Hf3S4Se2 in C2/m by PBE+D3(BJ) → theoretical lowest direct band-gap energy E_dir 0.853 eV
CsI in Fm-3m by HSE06 → theoretical lowest direct band-gap energy E_dir 5.024 eV; vs lab value: CsI (Pm-3m): band gap = 6.2 eV
ordered W0.5Mo0.5O3 in Pm, 2D sheet, 2 layers by HSE06@PBE → theoretical lowest direct band-gap energy E_dir 3.201 eV
ordered GeS0.5Te0.5 in Cm by HSE03 → theoretical lowest direct band-gap energy E_dir 0.930 eV
w-aluminium nitride (10-10) surface, 13.5 Å film by HSE06@PBE → theoretical lowest direct band-gap energy E_dir 4.009 eV; vs lab value: bulk AlN (2H, P63mc): band gap = 6.2 eV (300 K)
SnPbSSe in R3m by HSE06 → theoretical lowest direct band-gap energy E_dir 0.435 eV
Sb2Te3 in Pnma, sheet, 2 layers by optB86b-vdW → theoretical lowest direct band-gap energy E_dir 0.639 eV
GaInO3 (0001) surface in R-3, 19.1 Å film by HSE06@PBE → theoretical lowest direct band-gap energy E_dir 3.000 eV; vs lab value: bulk GaInO3 (β-Ga2O3 type, C2/m): band gap = 3.3 eV (approximate)
Sn2GeZnO4 in Pm by HSE06@PBE → theoretical lowest direct band-gap energy E_dir 2.564 eV
Al3YN4 (100) surface in C2/m, 9.9 Å film by HSE06@PBE → theoretical lowest direct band-gap energy E_dir 2.395 eV
MgBe2As2 in P-3m1, (11-20) surface, 15.1 Å film by HSE06@PBE → theoretical lowest direct band-gap energy E_dir 1.248 eV
PtHfS4 in C2/m, 2D sheet, 1 layer by HSE06@PBE → theoretical lowest direct band-gap energy E_dir 2.066 eV
rutile titania in P42/mnm by HSE06 → theoretical lowest direct band-gap energy E_dir 3.322 eV; vs lab value: smallest direct gap = 3.2 eV (rutile)
SnSiS2Se2 in Pm, sheet, 1 layer by revPBE+D3(BJ) → theoretical lowest direct band-gap energy E_dir 0.740 eV
Bi3Sb3Se4Te5 in Cm, 2D sheet, 1 layer by HSE06@PBE → theoretical lowest direct band-gap energy E_dir 1.424 eV
ordered Zn0.5Cd0.5O (110) surface in P4/mmm, 4.5 Å film by r²SCAN+D4 → theoretical lowest direct band-gap energy E_dir 2.145 eV